1. delta′-Ti<sub>2</sub>N, silicon on the titanium site, with 2.78% silicon: DFT-PBEsol density of states N(E) averaged over approximately E<sub>F</sub> ± 0.4 eV 0.480 states/eV per atom
2. MgScNi4 in F-43m, neutral Ni vacancy, 24-atom cell: DFT-PBEsol density of states N(E) averaged over approximately E<sub>F</sub> ± 0.4 eV 0.882 states/eV per atom
3. Sr<sub>2</sub>Cu<sub>6</sub>As<sub>5</sub> in I4/mmm, No. 139: r²SCAN+rVV10+SOC density of states N(E) averaged over approximately E<sub>F</sub> ± 0.4 eV 0.281 states/eV per atom
4. infinite-layer SrCuO<sub>2</sub>, bromine on the oxygen site, 1 of 16 replaced: DFT (r2SCAN) density of states N(E) averaged over approximately E<sub>F</sub> ± 0.4 eV 0.171 states/eV per atom
5. In7As3Sb4 in C2/m, Sn substituting for In (next to 1 As and 5 Sb), 1 in 21: rev-vdW-DF2 density of states N(E) averaged over approximately E<sub>F</sub> ± 0.4 eV 0.528 states/eV per atom
6. MnIr<sub>3</sub> in I4/mmm, No. 139: r²SCAN+rVV10 density of states N(E) averaged over approximately E<sub>F</sub> ± 0.4 eV 0.802 states/eV per atom, largest on-site spin moment 3.532 μ_B
7. TaCo<sub>2</sub> in Fd-3m, No. 227, lithium on the tantalum site, 1 of 8 replaced: DFT-PBEsol density of states N(E) averaged over approximately E<sub>F</sub> ± 0.4 eV 1.359 states/eV per atom, spin polarisation near the Fermi level -13.70 %, largest on-site spin moment 0.397 μ_B
8. Ag5InSn in P4/mmm, neutral Sn vacancy, 28-atom cell: hybrid DFT (HSE06) (remark: doubtful) density of states N(E) averaged over approximately E<sub>F</sub> ± 0.4 eV 0.317 states/eV per atom
9. L12 Cu<sub>3</sub>Al: DFT (r2SCAN) density of states N(E) averaged over approximately E<sub>F</sub> ± 0.4 eV 0.285 states/eV per atom
10. LaYPd<sub>2</sub> in P4/mmm, No. 123: DFT (r2SCAN) density of states N(E) averaged over approximately E<sub>F</sub> ± 0.4 eV 0.738 states/eV per atom
11. Mn<sub>2</sub>FeCoN<sub>4</sub> in I-4, No. 82: HISS density of states N(E) averaged over approximately E<sub>F</sub> ± 0.4 eV 0.296 states/eV per atom
12. Sr<sub>2</sub>ScIr<sub>4</sub>Ge<sub>3</sub> in P-4m2, No. 115, neutral scandium antisite on the iridium site (site 1 of 3), 30-atom supercell: r²SCAN+SOC density of states N(E) averaged over approximately E<sub>F</sub> ± 0.4 eV 0.475 states/eV per atom
13. Al4Zr2C5 in R-3m, In substituting for Al (site 2 of 2), 25% In: DFT (r2SCAN) density of states N(E) averaged over approximately E<sub>F</sub> ± 0.4 eV 0.129 states/eV per atom
14. Nb5Bi in C2/m, Sb substituting for Bi, 1 in 4: DFT (r2SCAN) density of states N(E) averaged over approximately E<sub>F</sub> ± 0.4 eV 0.759 states/eV per atom
15. CaCu3O4 in Cmmm, S substituting for O, 12.5% S: DFT-PBEsol density of states N(E) averaged over approximately E<sub>F</sub> ± 0.4 eV 0.347 states/eV per atom, total spin magnetic moment of the cell 0.000 μ_B, largest on-site spin moment 0.000 μ_B
16. Nb2W2S5Se3 in P1: rVV10 density of states N(E) averaged over approximately E<sub>F</sub> ± 0.4 eV 0.413 states/eV per atom
17. La<sub>3</sub>Ir<sub>8</sub>In in R3m, No. 160, gallium on the indium site, 1 of 4 replaced: DFT (r2SCAN) density of states N(E) averaged over approximately E<sub>F</sub> ± 0.4 eV 0.819 states/eV per atom
18. Nb<sub>2</sub>Rh<sub>2</sub>AsP in P2<sub>1</sub>/m, No. 11: hybrid DFT (HSE06) density of states N(E) averaged over approximately E<sub>F</sub> ± 0.4 eV 0.396 states/eV per atom, energy of mixing ΔE<sub>mix</sub> (reference states: NbRhP and NbRhAs, both in space group Pnma) -2.388 meV per atom
19. Y<sub>3</sub>Sb in P1, No. 1: MVS density of states N(E) averaged over approximately E<sub>F</sub> ± 0.4 eV 1.110 states/eV per atom
20. Pd3Ag in Cmmm, Cd substituting for Pd (next to 4 Ag and 8 Pd), 1 in 27: hybrid DFT (HSE06) density of states N(E) averaged over approximately E<sub>F</sub> ± 0.4 eV 0.662 states/eV per atom
21. Cu<sub>3</sub>Sn in P6<sub>3</sub>/mmc, No. 194, platinum on the copper site, with 5.56% platinum: DFT (r2SCAN) density of states N(E) averaged over approximately E<sub>F</sub> ± 0.4 eV 0.272 states/eV per atom
22. A15 Ta3Au in Pm-3n, Na substituting for Ta, 1 in 24: SG4 density of states N(E) averaged over approximately E<sub>F</sub> ± 0.4 eV 0.977 states/eV per atom
23. Ba3Sr5Mg in Imm2: DFT-PBEsol density of states N(E) averaged over approximately E<sub>F</sub> ± 0.4 eV 1.250 states/eV per atom, energy of mixing ΔE<sub>mix</sub> (reference states: Ba<sub>8</sub>Mg and Sr<sub>8</sub>Mg, both in space group I4/mmm) 4.682 meV per atom
24. Nb<sub>4</sub>N<sub>5</sub> in I4/m, No. 87, hafnium on the niobium site, with 25% hafnium: hybrid DFT (HSE06) density of states N(E) averaged over approximately E<sub>F</sub> ± 0.4 eV 0.136 states/eV per atom